[PET-OMat-S (machine-learned potential)] AuSnSb2 in No. 65 (remark: without LO-TO splitting): highest zone-center phonon = 131 cm⁻¹